Calculated properties

When C at a vacancy trap on the Rh sublattice of rhodium monosilicide (Pnma) is calculated with RPBE on rescaled r2SCAN geometries (remark: not checked against measurements), the log10 of the vacancy-to-host-atom ratio at which half of the carbon is trapped at 100 °C is -22.9, the log10 of the vacancy-to-host-atom ratio at which half of the carbon is trapped at 400 °C is -12.8 and the log10 of the vacancy-to-host-atom ratio at which half of the carbon is trapped at 800 °C is -8.1.